[r2SCAN on HSE06 geometries] alpha-Al2O3 (R-3c), Y on Al's site, charge +1, spin 1/2, about C1 symmetry, nucleus: Al with 6 O at 1.84 to 1.98 Å, 1.88 Å from the atom with the most spin (remark: the isotropic part lacks core polarization): isotropic ²⁷Al hyperfine coupling a = -15.5 MHz, axial ²⁷Al hyperfine coupling b (A∥ = a + 2b) = 0.62 MHz
[DFT-HSE06] wurtzite AlN (P63mc), C on N's site next to a vacancy of Al, charge -1, spin 1/2, about Cs symmetry, nucleus: Al with 4 N at 1.80 to 1.91 Å, 3.79 Å from the atom with the most spin, mean of 2 alike (remark: this charge is never the stable one; the isotropic part lacks core polarization): isotropic ²⁷Al hyperfine coupling a = -2.93 MHz, axial ²⁷Al hyperfine coupling b (A∥ = a + 2b) = 0.30 MHz